1. monoclinic ZrO2 (P21/c), interstitial H, charge 0, spin 1/2, about C1 symmetry, nucleus: Zr with 7 O at 2.05 to 2.30 Å, 5.71 Å from the atom with the most spin: DD-PBE0 on HSE06 geometries (remark: not checked against measurements; this charge is never the stable one) quadrupolar coupling constant of ⁹¹Zr -25.1 MHz